DFT results

compound & symmetry & method & volume [Å³ per atom] \\
\hline
HfZrInC & R3m, no. 160 & r2SCAN & 18.0 \\
AlSe & C2/m, no. 12 & r2SCAN+rVV10 & 25.2 \\
CsAlTiO$_4$ & Imm2, no. 44 & r2SCAN & 18.4 \\
Sr2PtP & P21/m & r2SCAN+rVV10 & 26.0 \\
Mg3In2Sn & P4/mmm & r2SCAN & 22.9 \\
ordered Cd$_{0.75}$Zn$_{0.25}$Br$_2$ & R$\bar{3}$m, no. 166 & r2SCAN+rVV10 & 27.9 \\
PdPS & Pca2$_1$, no. 29 & r2SCAN & 16.7 \\
CaY$_2$BiO$_6$ & R3, no. 146 & r2SCAN & 14.8 \\
Sr$_2$In$_3$ & Fdd2, no. 43 & r2SCAN & 32.0 \\
KLuGeSe$_3$ & P2$_1$/m, no. 11 & r2SCAN+rVV10 & 28.1 \\
SrAg$_2$ZnF$_8$ & P$\bar{1}$, no. 2 & r2SCAN & 14.1 \\
Ca$_2$OsH$_6$ & Fm$\bar{3}$m, no. 225 & r2SCAN & 10.4 \\
LaNi & Pnma & r2SCAN & 22.5 \\
CaMg$_{14}$Hf & P$\bar{6}$m2, no. 187 & r2SCAN & 23.4 \\
Zr4SiC2Sb & P-6m2 & r2SCAN & 17.1 \\
V$_2$CrSi$_6$ & C222, no. 21 & r2SCAN & 12.3 \\